Calculated properties

HSE06 predicts that Sc₆Ru₅Co (space group Immm, no. 71) has a density of states within about 0.4 eV of the Fermi energy of 0.484 states/eV per atom. PBEsol predicts that Ba3ScO (space group Pm-3m) has a volume of 33.0 A^3/atom. PET-OMAD-S+D3(BJ) (machine-learned potential) gives Rb2PbCd2Se4 (space group C2/m) a Voigt–Reuss–Hill shear modulus of 16.46 GPa, a Hill-averaged Young's modulus of 41.78 GPa, a ν_VRH of 0.269, an aggregate compressional wave velocity V_P of 2.958 km/s, an aggregate shear-wave velocity V_S of 1.662 km/s and a Debye temperature (elastic) of 180.4 K. HSE06 predicts that a Sb dopant on a Zn site (SbZn) (site 2 of 2) in zinc orthosilicate (space group R3̄, no. 148) (substituted fraction x = 1/12) has a calculated maximum bandgap in the neighbourhood of the Fermi energy of 2.395 eV, a calculated energy gap between occupied and unoccupied states of 1.550 eV and a total spin magnetic moment of the cell of 1 μB. Experiment gives undoped Zn2SiO4 (willemite, R-3) a band gap of 5.4 eV. LDA+SOC predicts that a thin (010)-oriented layer of BeZnSe₂ (parent-cubic {110} orientation, with a thickness of about 8 Å) has an electron affinity (EA) of 3.38 eV. r2SCAN+D3(BJ) gives a neutral S-on-Se antisite defect (SSe) (next to 3 Pt) in SnPt₃S₄Se₄ (space group P3̄m1, no. 164) (simulation box of 36 atoms) an average outward displacement of the defect's nearest neighbors of -0.037 Å and a largest host-atom relaxation distance of 0.045 Å. r2SCAN+SOC predicts that BaPdP (space group I4₁md, no. 109) (remark: doubtful: it includes the strain energy of another functional's geometry) has an E_f of -1.03 eV atom⁻¹. PBEsol predicts that a Pb dopant on a Ga site (PbGa) in rock-salt gallium monotelluride (substituted fraction x = 1/27) (remark: doubtful) has a density of states within about 0.4 eV of the Fermi energy of 0.464 states/eV per atom.